amorphous Al2O3 with 7.2 OH/nm², reaction [C2H5S]* + Mo(CO)6 → [C2H5S]Mo(CO)5* + CO at a full inhibitor layer of ethanethiol (bound by EtSH + OH* → C2H5S* + H2O; 4.5 per nm²), less one molecule per cell,, simulation cell cross-section 1.11 nm² | ωB97M-V//r2SCAN+rVV10 (remark: not checked against measurements; one patch of a glass that a learned potential made; the slab has a lower form) | transition-state level, with the zero of energy at the separated reactants 0.53 eV | surface reaction barrier starting from the adsorbed state 1.28 eV | ΔE, separated reactants → adsorbed products -0.18 eV | reaction energy including product desorption, relative to the separated reactants 0.04 eV
a-Si3N4 with 4.3 NH2/nm² and 4.3 NH/nm², reaction N-H* + Mo(NMe2)4 → N-Mo(NMe2)3* + HNMe2 (Mo(NMe2)4 = tetrakis(dimethylamido)molybdenum) at a full inhibitor layer of acetylacetone (enol) (bound by Hacac + NH2* → C5H7O2* + NH3; 3.4 per nm²), less one molecule per cell,, simulation cell cross-section 1.16 nm² | rev-vdW-DF2//r2SCAN+rVV10 (remark: not checked against measurements; its edge-sharing tetrahedra may be unusually reactive; one patch of a glass that a learned potential made; the slab has a lower form) | transition-state level, with the zero of energy at the separated reactants 2.90 eV | surface reaction barrier starting from the adsorbed state 3.88 eV | ΔETS, inhibited minus uninhibited surface, each at its best site 2.87 eV | reaction energy including product desorption, relative to the separated reactants 1.14 eV
amorphous SiO2 with 4.1 OH per nm², reaction Ru(C6H6)(chd) → Ru(C6H6)* + chd (Ru(C6H6)(chd) = (benzene)(1,3-cyclohexadiene)ruthenium) at a full inhibitor layer of acetic acid (bound by AcOH + OH* → C2H3O2* + H2O; 3.4 per nm²), 1.45 nm² cell | rev-vdW-DF2//r2SCAN+rVV10 (remark: not checked against measurements; from a constrained structure, not a true saddle; one patch of a glass that a learned potential made; the constraint may raise the top; the products lie above the transition state; the slab has a lower form) | transition-state level, with the zero of energy at the separated reactants 2.48 eV | ΔETS, inhibited minus uninhibited surface, each at its best site 1.75 eV
clean Ru(0001), reaction [C4H9S]* + Ru(dmbd)(CO)3 → [C4H9S]Ru(dmbd)(CO)2* + CO (Ru(dmbd)(CO)3 = tricarbonyl(2,3-dimethylbutadiene)ruthenium) at a full inhibitor layer of butanethiol (bound by BuSH → C4H9S* + ½ H2; 5.7 per nm²), simulation cell cross-section 1.57 nm² | r2SCAN+rVV10 (remark: not checked against measurements; from a constrained structure, not a true saddle) | transition-state level, with the zero of energy at the separated reactants 5.90 eV | surface reaction barrier starting from the adsorbed state 6.40 eV